Calculated properties

| Compound | Symmetry | Case | Method | Remark | Result |
|---|---|---|---|---|---|
| gaseous Rh(OMe)2 | - | name: dimethoxorhodium | ωB97M-V//ωB97X-D3(BJ) | - | electronic energy of the quartet relative to the doublet 0.15 eV |
| Al(111) surface carrying 4.8 adsorbed iodine atoms per nm², with no termination before adsorption | - | 0.83 nm^2 surface supercell | r²SCAN+rVV10 | - | Q_Bader (mean, before modification) of surface Al that ends up bonded to 1 added I 0.01 e; mean Bader charge of surface Al bonded to 1 added I, after modification 0.32 e; mean d(Al–Al) of intact back bonds, pre-modification, surface Al receiving 1 added I 2.833 Å; average backbond length to Al after the modification for surface Al bound to 1 of the added I (intact backbonds only) 2.853 Å |
| plasma-free ALD of iridium on (111)-oriented iridium using ethylcyclopentadienyl iridium dicarbonyl and then N₂H₄ | - | doses: 10 Pa for 2 s then 100 Pa for 10 s, with 5 s purges | a mean-field microkinetic model on r²SCAN+rVV10//rev-vdW-DF2 (worse than guessing on published processes) | this model missed its lab check; the precursor already loosens a ligand as it lands; the model has no sink for the precursor's carbon, so any that stays limits growth; no growth of Ir, with solid C favoured; that may be false, as this functional puts deposition too far uphill; not yet steady | net growth per cycle of iridium at a deposition temperature of 100 °C 0.031 atoms/nm² |
| interstitial O in amorphous In-Ga oxide (In:Ga = 2:1) | - | at a site where it rests at charge 0 as a peroxide ion, with O bonded to In at 2.15 Å, In at 2.15 Å, and O bonded to Ga at 1.93 Å, In at 2.30 Å | HSE06 | a learned potential made the glass; not checked against measurements, and a related check on crystals missed; the RPA puts such levels lower in energy; one site in one model | Ec − ε(2-/0) 0.51 eV |
| vanadium silicide (VSi₂) | P6₂22 | anti-site disordering, LRO parameter 0.76, ordered = 1, random = 0 | PBEsol | - | ρ_calc 4.65 g/cc; volumetric strain with respect to the ideal crystal with an equal number of sites (error bar of at least 0.5 percentage points) 2.2 % |
| gas-phase dissociative electron attachment e⁻ + AlCpCl2 → AlCpCl⁻ (rearranged) + Cl | - | - | r²SCAN-D4//ωB97X-D3(BJ) | not checked against measurements | thermodynamic threshold energy at 0 K 3.20 eV |
| imidazole adsorbed on bare Ru(0001) | - | non-dissociative adsorption, θ = 0.99 nm⁻² | vdW-DF2 | the same calculation in r2SCAN+rVV10 missed its lab check | adsorption energy, negative when adsorption is favourable -1.08 eV |
| I⁻ + PdI⁺ ion-pair channel of gas-phase PdI₂ under electron impact | - | - | PBE0-D3(BJ)//ωB97X-D3(BJ) | not checked against measurements; a ground state's spin is unsure | thermodynamic threshold energy at 0 K 7.33 eV |
| interstitial fluorine impurity in an asymmetric Σ75 coincidence boundary of fcc copper, (3 -4 0)/(2 -11 10), 52.2° | - | number 45 of 62 candidate sites, most stable first, ranked by a machine-learned force field, solute areal density 1.04 nm⁻² | r²SCAN | not checked against measurements; the solute changed the boundary's structure | segregation energy, E_seg = E(segregated) − E(most stable site in bulk Cu) -0.37 eV |
| gaseous Mg(OAc) | - | name: (acetato)magnesium | ωB97M-V//ωB97X-D3(BJ) | - | Mg-centred 3s character of the orbital holding the additional electron in the structurally relaxed anion 79 %; O-centred 2p character of the orbital holding the additional electron in the structurally relaxed anion 6 %; portion of the geometry-optimised anion's extra-electron orbital falling outside the shells occupied in the free atoms 13 %; rms radius of the anion orbital holding the extra electron after geometry relaxation 2.4 Å |
| first transition state in the aqueous cleavage of the Ga-O bond of Ga(OH)2(H2O)-OSn(OH)3 (a cluster model of an oxide of In, Ga, Zn or Sn, such as IGZO or ITO) by H3PO4 | - | 3 further explicit waters, etchant at 1 mol/L, a path on which the metal first binds the new group; at this point: Ga-O forms and H transfer | ωB97M-V/SMD//B3LYP-D4 | - | Wiberg bond order (WBO) of the gallium–oxygen bond to the leaving group 0.51; net atomic charge of the gallium centre from intrinsic atomic orbitals 1.37 e; leaving O atom charge (IAO) -0.83 e; Ga-O WBO (bond being formed) 0.15 |
| pre-reactive complex for the oxidative addition reaction RhCl(PF₃)₂ + HI → RhHClI(PF₃)₂ in the gas phase | - | spin singlet | r²SCAN-D4//ωB97X-D3(BJ) | not checked against measurements | enthalpy at 298 K with respect to the infinitely separated reactants -75.5 kJ mol⁻¹ |
| free pair of neutral cobalt and krypton atoms | - | lowest electronic state found, interaction energy divided by the bare nuclear Coulomb repulsion | scalar-relativistic r²SCAN | not checked against measurements; r2SCAN's free Co atom has a configuration that isn't the lowest in CCSD(T) | Coulomb screening function at an internuclear distance of 0.9 Å 0.0113; Coulomb screening function at an internuclear distance of 1 Å 0.00771; Coulomb screening function at an internuclear distance of 1.1 Å 0.00534; Coulomb screening function at an internuclear distance of 1.2 Å 0.00374; Coulomb screening function at an internuclear distance of 1.3 Å 0.00263; Coulomb screening function at an internuclear distance of 1.4 Å 0.00182 |
| Ca and Ti co-doped wurtzite Al₀.₇₅Sc₀.₂₅N (8.33% and 8.33% of cation sites, respectively) | - | zero stress, one Al₂₈Sc₁₂Ti₄Ca₄N₄₈ special quasirandom structure (SQS) | r²SCAN+rVV10 | - | mean in-plane Born effective charge of Al (plane normal to c) 2.66 e; mean Z*33 of Al (3 ∥ c) 2.78 e; mean in-plane Born effective charge of Ti (plane normal to c) 3.49 e; mean Z*33 of Ti (3 ∥ c) 3.82 e; mean in-plane Born effective charge of Sc (plane normal to c) 3.06 e; mean Z*33 of Sc (3 ∥ c) 3.34 e |
| SiO2 on Si(001) (model 2) | - | O atom (bonded to 2 Si at 1.61 to 1.65 Å with an angle of 138°; 2.4 Å from the defect's centre; 0.3 Å into the amorphous SiO2 from the interface) at an O vacancy with added H (charge 0; spin moment 1 μB; 1.1 Å into the Si from the interface) in a stack | PBEsol ΔSCF on HSE06 geometries | atoms' shifts narrowly missed their lab check; one small model of the interface; the passivant doesn't stay bonded at the defect | ΔE_init(O 1s) relative to the mean binding energy inside defect-free a-SiO₂ 0.04 eV; final-state term in ΔEB(O 1s), taking the interior mean of the defect-free amorphous SiO₂ as zero -0.97 eV |
| w-Al₀.₈₃Sc₀.₁₇N with mutually compensating cation and nitrogen vacancies (2.08% and 2.08% of the respective sublattices) | - | zero stress, single Al₃₉Sc₈N₄₇ SQS, homogeneous polarization switching via the nonpolar h-BN-like phase | LDA | the same calculation in r2SCAN+rVV10 missed its lab check; real films switch at far lower fields | intrinsic coercive field from the maximum slope of the switching path, forward 12.2 MV/cm; intrinsic coercive field from the maximum slope of the switching path, backward 14.3 MV/cm |